Computed values

- N on O's site near the interface of amorphous HfO2 on amorphous InGa3Zn2O8, 1.1 Å into the amorphous HfO2 from interface 1, at a site bonded to 3 Hf: DFT-HSE06 (remark: one site in one model; this method missed its lab check) 14N isotropic hyperfine interaction at the main spin-bearing atom, charge state 0 20.7 MHz
- dangling bond on a Ga atom bonded to three N, with F added, near the interface of Si3N4 on the polar orientations of GaN, distance from interface 1 0.6 Å, within GaN, (0001) Ga-face in contact with Si3N4: DFT-HSE06 (remark: one site in one model; the passivant also bonds to other atoms; this method missed its lab check) 14N isotropic hyperfine interaction at the main spin-bearing atom, charge state +1 27.3 MHz
- O vacancy with added NH near the a-SiO2/a-InGaZnO4 interface, 2.2 Å deep in a-InGaZnO4, measured from interface 1: DFT-HSE06 (remark: one site in one model; this method missed its lab check) 14N isotropic hyperfine interaction at the main spin-bearing atom, charge state +1 31.2 MHz
- missing O atom with N added, near the boundary of amorphous Al2O3 on amorphous InGaZnO4, 6.6 Å deep in a-InGaZnO4, measured from interface 2: DFT-HSE06 (remark: one site in one model; the defect moves or rebonds away from this site; this method missed its lab check) 14N isotropic hyperfine interaction at the main spin-bearing atom, charge state +3 15.3 MHz